When HfLi4O6Pt [C2] is calculated with DFT-r2SCAN, the Pt 5d orbital occupancy per atom is 7.7, the occupied Pt 5d band center relative to the valence band maximum is -3.68 eV, the Hf 5d orbital occupancy per atom is 1.8, the occupied Hf 5d band center relative to the valence band maximum is -4.03 eV, the O 2p orbital occupancy per atom is 5.1 and the occupied O 2p band center relative to the valence band maximum is -2.95 eV.
When I8K3Rb3Sn [R-3m] is calculated with r2SCAN+rVV10, the Rb 4p orbital occupancy per atom is 6.0, the occupied Rb 4p band center relative to the valence band maximum is -10.27 eV, the K 3p orbital occupancy per atom is 6.0, the occupied K 3p band center relative to the valence band maximum is -13.10 eV, the Sn 5s orbital occupancy per atom is 2.0 and the occupied Sn 5s band center relative to the valence band maximum is -5.06 eV.
We ran DFT-r2SCAN on La2O13Te2W2 [P-1] and found that its La 5d orbital occupancy per atom is 1.0, its occupied La 5d band center relative to the valence band maximum is -3.01 eV, its La 4f orbital occupancy per atom is 0.2, its occupied La 4f band center relative to the valence band maximum is -1.97 eV, its W 5d orbital occupancy per atom is 3.1 and its occupied W 5d band center relative to the valence band maximum is -4.06 eV.
We ran DFT-r2SCAN on CGaTaZr [P-6m2] and found that its Ga 4p orbital occupancy per atom is 2.2, its Ga 4p-band center vs. EF (occupied states) is -2.79 eV, its C 2p orbital occupancy per atom is 3.2 and its C 2p-band center vs. EF (occupied states) is -4.35 eV.
We ran DFT-r2SCAN on O6Sr3U [P21/c] and found that its U 6d orbital occupancy per atom is 1.8, its occupied U 6d band center relative to the valence band maximum is -2.78 eV, its U 5f orbital occupancy per atom is 2.4, its occupied U 5f band center relative to the valence band maximum is -1.54 eV, its O 2p orbital occupancy per atom is 4.9 and its occupied O 2p band center relative to the valence band maximum is -1.59 eV.
When CaFeO6Sn2 [P42/nmc] is calculated with r2SCAN+U, the O 2p orbital occupancy per atom is 5.1 and the occupied O 2p band center relative to the valence band maximum is -3.64 eV.
When ZrTaAlC [P-6m2] is calculated with DFT-r2SCAN, the Zr 4d orbital occupancy per atom is 3.0, the Zr 4d-band center vs. EF (occupied states) is -2.74 eV, the Ta 5d orbital occupancy per atom is 3.9, the Ta 5d-band center vs. EF (occupied states) is -3.26 eV, the Al 3p orbital occupancy per atom is 2.2 and the Al 3p-band center vs. EF (occupied states) is -2.78 eV.
We ran DFT-r2SCAN on GeNb5Ru6 [Immm] and found that its Nb 4d orbital occupancy per atom is 4.0, its Nb 4d-band center vs. EF (occupied states) is -2.89 eV, its Ru 4d orbital occupancy per atom is 7.3, its Ru 4d-band center vs. EF (occupied states) is -2.86 eV, its Ge 4s orbital occupancy per atom is 1.3 and its Ge 4s-band center vs. EF (occupied states) is -9.89 eV.
When Y4IrIn3 [P4/mmm] is calculated with DFT-r2SCAN, the In 5p orbital occupancy per atom is 2.3 and the In 5p-band center vs. EF (occupied states) is -2.21 eV.
When Ni10P3Sn [P-3m1] is calculated with DFT-r2SCAN, the Ni 3d orbital occupancy per atom is 8.9, the Ni 3d-band center vs. EF (occupied states) is -2.31 eV, the Sn 5s orbital occupancy per atom is 1.5, the Sn 5s-band center vs. EF (occupied states) is -9.00 eV, the Sn 5p orbital occupancy per atom is 3.1 and the Sn 5p-band center vs. EF (occupied states) is -4.60 eV.
We ran r2SCAN+rVV10 on C26H28O2S4 [P-1] and found that its S 3p orbital occupancy per atom is 3.8 and its occupied S 3p band center relative to the valence band maximum is -4.07 eV.
When Hf4C2SeS [P-6m2] is calculated with DFT-r2SCAN, the Hf 5d orbital occupancy per atom is 3.0, the C 2p orbital occupancy per atom is 3.4, the C 2p-band center vs. EF (occupied states) is -4.11 eV, the Se 4p orbital occupancy per atom is 4.5, the Se 4p-band center vs. EF (occupied states) is -5.18 eV and the S 3p orbital occupancy per atom is 4.6.
We ran DFT-r2SCAN on Ge2LaNi2 [I4/mmm] and found that its La 5d orbital occupancy per atom is 2.2, its La 5d-band center vs. EF (occupied states) is -2.69 eV, its La 4f orbital occupancy per atom is 0.2, its La 4f-band center vs. EF (occupied states) is -1.99 eV, its Ni 3d orbital occupancy per atom is 8.9 and its Ni 3d-band center vs. EF (occupied states) is -1.91 eV.
When BaSrZrSnO6 [F-43m] is calculated with DFT-r2SCAN, the Ba 5p orbital occupancy per atom is 5.9, the occupied Ba 5p band center relative to the valence band maximum is -10.37 eV, the Zr 4d orbital occupancy per atom is 1.9, the occupied Zr 4d band center relative to the valence band maximum is -2.85 eV, the Sn 5s orbital occupancy per atom is 0.6 and the occupied Sn 5s band center relative to the valence band maximum is -6.19 eV.
We ran DFT-r2SCAN on AlO6TaTi [P42nm] and found that its O 2p orbital occupancy per atom is 5.0 and its occupied O 2p band center relative to the valence band maximum is -2.96 eV.
When BaSn3As3 [R-3] is calculated with r2SCAN+rVV10, the Ba 5p orbital occupancy per atom is 6.0, the Ba 5p-band center vs. EF (occupied states) is -13.55 eV, the Sn 5s orbital occupancy per atom is 1.6, the Sn 5s-band center vs. EF (occupied states) is -6.15 eV, the Sn 5p orbital occupancy per atom is 2.2 and the As 4s orbital occupancy per atom is 1.7.
When Mg2PtSc [Cmcm] is calculated with DFT-r2SCAN, the Sc 3d orbital occupancy per atom is 1.9, the Sc 3d-band center vs. EF (occupied states) is -1.92 eV, the Pt 5d orbital occupancy per atom is 9.3 and the Pt 5d-band center vs. EF (occupied states) is -3.74 eV.
We ran DFT-r2SCAN on In3IrLaMg [Pmma] and found that its In 5s orbital occupancy per atom is 1.1, its In 5s-band center vs. EF (occupied states) is -5.71 eV, its In 5p orbital occupancy per atom is 2.3 and its In 5p-band center vs. EF (occupied states) is -2.68 eV.
We ran DFT-r2SCAN on HfIrPdZn [F-43m] and found that its Zn 3d orbital occupancy per atom is 10 and its Zn 3d-band center vs. EF (occupied states) is -7.39 eV.
We ran DFT-r2SCAN on Mg2Co3Ni [R-3m] and found that its Co 3d orbital occupancy per atom is 7.9, its Co 3d-band center vs. EF (occupied states) is -2.62 eV, its Ni 3d orbital occupancy per atom is 8.9 and its Ni 3d-band center vs. EF (occupied states) is -2.16 eV.
We ran DFT-r2SCAN on Co3Sc2 [Immm] and found that its Sc 3d orbital occupancy per atom is 1.9, its Sc 3d-band center vs. EF (occupied states) is -2.04 eV, its Co 3d orbital occupancy per atom is 7.8 and its Co 3d-band center vs. EF (occupied states) is -2.44 eV.
When C3Cu3Sc2V4 [C2/c] is calculated with DFT-r2SCAN, the Sc 3d orbital occupancy per atom is 1.9, the Sc 3d-band center vs. EF (occupied states) is -2.46 eV, the V 3d orbital occupancy per atom is 3.9, the V 3d-band center vs. EF (occupied states) is -2.44 eV, the Cu 3d orbital occupancy per atom is 9.7 and the Cu 3d-band center vs. EF (occupied states) is -3.13 eV.
When Br4CsHgIn [C2/m] is calculated with r2SCAN+rVV10, the In 5p orbital occupancy per atom is 1.5, the Br 4p orbital occupancy per atom is 5.4 and the occupied Br 4p band center relative to the valence band maximum is -2.46 eV.
When Ga5Ni4Ru [P4/mmm] is calculated with DFT-r2SCAN, the Ni 3d orbital occupancy per atom is 8.9, the Ni 3d-band center vs. EF (occupied states) is -2.16 eV, the Ru 4d orbital occupancy per atom is 7.5, the Ru 4d-band center vs. EF (occupied states) is -2.37 eV, the Ga 4s orbital occupancy per atom is 1.0 and the Ga 4s-band center vs. EF (occupied states) is -7.84 eV.
We ran r2SCAN+rVV10 on Ag3Pd3Te8 [R-3m] and found that its Ag 4d orbital occupancy per atom is 9.8, its Ag 4d-band center vs. EF (occupied states) is -4.84 eV, its Pd 4d orbital occupancy per atom is 9.1, its Pd 4d-band center vs. EF (occupied states) is -3.92 eV, its Te 5s orbital occupancy per atom is 1.9 and its Te 5s-band center vs. EF (occupied states) is -11.68 eV.
We ran DFT-r2SCAN on KO6SrWY [F-43m] and found that its O 2p orbital occupancy per atom is 5.0 and its occupied O 2p band center relative to the valence band maximum is -2.04 eV.
When Ag3Zn [P63/mmc] is calculated with DFT-r2SCAN, the Ag 4d orbital occupancy per atom is 9.9, the Ag 4d-band center vs. EF (occupied states) is -5.02 eV, the Zn 3d orbital occupancy per atom is 10 and the Zn 3d-band center vs. EF (occupied states) is -7.68 eV.
When AgCo4NiS8 [F-43m] is calculated with DFT-r2SCAN, the Ag 4d orbital occupancy per atom is 9.6, the Ag 4d-band center vs. EF (occupied states) is -4.54 eV, the Ni 3d orbital occupancy per atom is 8.6, the Ni 3d-band center vs. EF (occupied states) is -2.35 eV, the Co 3d orbital occupancy per atom is 7.7 and the Co 3d-band center vs. EF (occupied states) is -1.93 eV.
We ran DFT-r2SCAN on Ag6SnZn [P-1] and found that its Sn 5p orbital occupancy per atom is 3.2 and its Sn 5p-band center vs. EF (occupied states) is -3.23 eV.
We ran DFT-r2SCAN on Ta2PtAl [Immm] and found that its Ta 5d orbital occupancy per atom is 4.1, its Ta 5d-band center vs. EF (occupied states) is -2.40 eV, its Pt 5d orbital occupancy per atom is 8.8, its Pt 5d-band center vs. EF (occupied states) is -4.21 eV, its Al 3p orbital occupancy per atom is 2.3 and its Al 3p-band center vs. EF (occupied states) is -3.66 eV.
When ordered Ba1.5Sr0.5Pd [C2/m] is calculated with r2SCAN+rVV10, the Ba 5p orbital occupancy per atom is 6.0, the Ba 5p-band center vs. EF (occupied states) is -14.23 eV, the Pd 4d orbital occupancy per atom is 9.7 and the Pd 4d-band center vs. EF (occupied states) is -2.97 eV.
We ran r2SCAN+U on layered perovskite F4K2Ni and found that its K 3p orbital occupancy per atom is 6.0, its occupied K 3p band center relative to the valence band maximum is -10.69 eV, its Ni 3d orbital occupancy per atom is 8.2, its occupied Ni 3d band center relative to the valence band maximum is -1.43 eV, its F 2p orbital occupancy per atom is 5.8 and its occupied F 2p band center relative to the valence band maximum is -2.30 eV.